DFT results

## LaYCo17 (space group R3m, no. 160)
r2SCAN results
bare plasma frequency ωpl: 3.22 eV
root-mean-square Fermi velocity: 2.35 ×10⁵ m/s
ρ0 × λ: 18.5 ×10⁻¹⁶ Ω m²
minimum unscreened plasma frequency: 3.12 eV
maximum Drude plasma frequency: 3.41 eV
ρλ along the most favorable axis: 17.4 ×10⁻¹⁶ Ω m²

## BaNiSi (space group P2_13, no. 198)
r2SCAN results
bare plasma frequency ωpl: 2.16 eV
root-mean-square Fermi velocity: 4.22 ×10⁵ m/s
ρ0 × λ: 44.7 ×10⁻¹⁶ Ω m²

## SrAg9Bi2 (space group R-3m, no. 166)
r2SCAN results
bare plasma frequency ωpl: 4.11 eV
root-mean-square Fermi velocity: 5.73 ×10⁵ m/s
ρ0 × λ: 17.9 ×10⁻¹⁶ Ω m²
minimum unscreened plasma frequency: 3.63 eV
maximum Drude plasma frequency: 4.32 eV
ρλ along the most favorable axis: 16.4 ×10⁻¹⁶ Ω m²

## L12 NbZn3 (space group Pm-3m)
r2SCAN results
bare plasma frequency ωpl: 4.70 eV
root-mean-square Fermi velocity: 6.30 ×10⁵ m/s
ρ0 × λ: 14.8 ×10⁻¹⁶ Ω m²

## NbFe6Al6 (space group Immm, no. 71)
r2SCAN results
bare plasma frequency ωpl: 2.81 eV
root-mean-square Fermi velocity: 2.57 ×10⁵ m/s
ρ0 × λ: 17.8 ×10⁻¹⁶ Ω m²
minimum unscreened plasma frequency: 2.50 eV
maximum Drude plasma frequency: 3.26 eV
ρλ along the most favorable axis: 13.5 ×10⁻¹⁶ Ω m²

## Ti3Ir2Cu (space group Cmmm, no. 65)
r2SCAN results
bare plasma frequency ωpl: 3.42 eV
root-mean-square Fermi velocity: 3.78 ×10⁵ m/s
ρ0 × λ: 16.7 ×10⁻¹⁶ Ω m²
minimum unscreened plasma frequency: 2.89 eV
maximum Drude plasma frequency: 3.98 eV
ρλ along the most favorable axis: 13.1 ×10⁻¹⁶ Ω m²

## SrMg8Zn4 (space group I4/mmm, no. 139)
r2SCAN results
bare plasma frequency ωpl: 5.04 eV
root-mean-square Fermi velocity: 7.52 ×10⁵ m/s
ρ0 × λ: 15.7 ×10⁻¹⁶ Ω m²
minimum unscreened plasma frequency: 4.60 eV
maximum Drude plasma frequency: 5.83 eV
ρλ along the most favorable axis: 12.7 ×10⁻¹⁶ Ω m²

## HfRhAs (space group Pnma, no. 62)
r2SCAN results
bare plasma frequency ωpl: 0.80 eV
root-mean-square Fermi velocity: 2.83 ×10⁵ m/s
ρ0 × λ: 241 ×10⁻¹⁶ Ω m²
minimum unscreened plasma frequency: 0.77 eV
maximum Drude plasma frequency: 0.84 eV
ρλ along the most favorable axis: 223 ×10⁻¹⁶ Ω m²

## VNi (space group Pmma)
r2SCAN results
bare plasma frequency ωpl: 3.61 eV
root-mean-square Fermi velocity: 3.16 ×10⁵ m/s
ρ0 × λ: 12.9 ×10⁻¹⁶ Ω m²
minimum unscreened plasma frequency: 3.39 eV
maximum Drude plasma frequency: 3.83 eV
ρλ along the most favorable axis: 12.1 ×10⁻¹⁶ Ω m²

## Zr2Au6In (space group C2/m, no. 12)
r2SCAN results
bare plasma frequency ωpl: 3.62 eV
root-mean-square Fermi velocity: 5.70 ×10⁵ m/s
ρ0 × λ: 22.7 ×10⁻¹⁶ Ω m²
minimum unscreened plasma frequency: 3.24 eV
maximum Drude plasma frequency: 4.10 eV
ρλ along the most favorable axis: 17.5 ×10⁻¹⁶ Ω m²

## In2TiTa2Se6 (space group C2/m, no. 12)
r2SCAN+rVV10 results
bare plasma frequency ωpl: 2.12 eV
root-mean-square Fermi velocity: 3.70 ×10⁵ m/s
ρ0 × λ: 44.3 ×10⁻¹⁶ Ω m²
minimum unscreened plasma frequency: 1.29 eV
maximum Drude plasma frequency: 3.07 eV
ρλ along the most favorable axis: 24.4 ×10⁻¹⁶ Ω m²

## Rh2CrGe (space group Fm-3m, no. 225)
r2SCAN results
bare plasma frequency ωpl: 3.08 eV
root-mean-square Fermi velocity: 3.26 ×10⁵ m/s
ρ0 × λ: 18.7 ×10⁻¹⁶ Ω m²
spin polarization of the current: 60 %

## SrZn4Si3 (space group P4/mmm, no. 123)
r2SCAN results
bare plasma frequency ωpl: 3.71 eV
root-mean-square Fermi velocity: 6.46 ×10⁵ m/s
ρ0 × λ: 25.7 ×10⁻¹⁶ Ω m²
minimum unscreened plasma frequency: 3.46 eV
maximum Drude plasma frequency: 3.83 eV
ρλ along the most favorable axis: 25.3 ×10⁻¹⁶ Ω m²

## RhPd3 (space group Pm-3m, no. 221)
r2SCAN results
bare plasma frequency ωpl: 6.65 eV
root-mean-square Fermi velocity: 4.30 ×10⁵ m/s
ρ0 × λ: 5.92 ×10⁻¹⁶ Ω m²
spin polarization of the current: 2 %

## Ti2SnN (space group R3m, no. 160)
r2SCAN results
bare plasma frequency ωpl: 4.50 eV
root-mean-square Fermi velocity: 4.55 ×10⁵ m/s
ρ0 × λ: 12.6 ×10⁻¹⁶ Ω m²
minimum unscreened plasma frequency: 2.61 eV
maximum Drude plasma frequency: 5.20 eV
ρλ along the most favorable axis: 9.71 ×10⁻¹⁶ Ω m²

## CoGeON (space group P4/mmm)
r2SCAN results
bare plasma frequency ωpl: 5.05 eV
root-mean-square Fermi velocity: 6.85 ×10⁵ m/s
ρ0 × λ: 15.1 ×10⁻¹⁶ Ω m²
minimum unscreened plasma frequency: 2.97 eV
maximum Drude plasma frequency: 5.81 eV
ρλ along the most favorable axis: 11.3 ×10⁻¹⁶ Ω m²

## HfZrMoPt (space group P4mm)
r2SCAN results
bare plasma frequency ωpl: 4.64 eV
root-mean-square Fermi velocity: 4.85 ×10⁵ m/s
ρ0 × λ: 12.7 ×10⁻¹⁶ Ω m²
minimum unscreened plasma frequency: 4.00 eV
maximum Drude plasma frequency: 4.93 eV
ρλ along the most favorable axis: 11.0 ×10⁻¹⁶ Ω m²

## Y2Ni5Ga4 (space group Fmmm, no. 69)
r2SCAN results
bare plasma frequency ωpl: 3.53 eV
root-mean-square Fermi velocity: 3.57 ×10⁵ m/s
ρ0 × λ: 15.2 ×10⁻¹⁶ Ω m²
minimum unscreened plasma frequency: 2.81 eV
maximum Drude plasma frequency: 4.51 eV
ρλ along the most favorable axis: 10.6 ×10⁻¹⁶ Ω m²

## Ti2Ta3Ru (space group P63/mmc)
r2SCAN results
bare plasma frequency ωpl: 2.88 eV
root-mean-square Fermi velocity: 3.66 ×10⁵ m/s
ρ0 × λ: 23.6 ×10⁻¹⁶ Ω m²
minimum unscreened plasma frequency: 1.81 eV
maximum Drude plasma frequency: 3.29 eV
ρλ along the most favorable axis: 18.9 ×10⁻¹⁶ Ω m²

## AgAu4ZnAl2 (space group R-3m, no. 166)
r2SCAN results
bare plasma frequency ωpl: 8.49 eV
root-mean-square Fermi velocity: 14.3 ×10⁵ m/s
ρ0 × λ: 9.91 ×10⁻¹⁶ Ω m²
minimum unscreened plasma frequency: 8.28 eV
maximum Drude plasma frequency: 8.60 eV
ρλ along the most favorable axis: 9.66 ×10⁻¹⁶ Ω m²

## Am6HfO12 (space group R-3, no. 148)
r2SCAN results
bare plasma frequency ωpl: 0.67 eV
root-mean-square Fermi velocity: 0.68 ×10⁵ m/s
ρ0 × λ: 80.2 ×10⁻¹⁶ Ω m²
minimum unscreened plasma frequency: 0.62 eV
maximum Drude plasma frequency: 0.69 eV
ρλ along the most favorable axis: 75.6 ×10⁻¹⁶ Ω m²

## BaAuZnSn2 (space group I-4m2)
r2SCAN results
bare plasma frequency ωpl: 4.73 eV
root-mean-square Fermi velocity: 8.28 ×10⁵ m/s
ρ0 × λ: 19.0 ×10⁻¹⁶ Ω m²
minimum unscreened plasma frequency: 4.42 eV
maximum Drude plasma frequency: 4.88 eV
ρλ along the most favorable axis: 18.1 ×10⁻¹⁶ Ω m²

## Y4ScSe4 (space group I4/m, no. 87)
r2SCAN results
bare plasma frequency ωpl: 2.89 eV
root-mean-square Fermi velocity: 3.72 ×10⁵ m/s
ρ0 × λ: 24.0 ×10⁻¹⁶ Ω m²
minimum unscreened plasma frequency: 2.85 eV
maximum Drude plasma frequency: 2.91 eV
ρλ along the most favorable axis: 23.0 ×10⁻¹⁶ Ω m²

## Ti4Ni2Al5 (space group P2/m)
r2SCAN results
bare plasma frequency ωpl: 2.73 eV
root-mean-square Fermi velocity: 2.93 ×10⁵ m/s
ρ0 × λ: 21.2 ×10⁻¹⁶ Ω m²
minimum unscreened plasma frequency: 2.09 eV
maximum Drude plasma frequency: 3.49 eV
ρλ along the most favorable axis: 14.4 ×10⁻¹⁶ Ω m²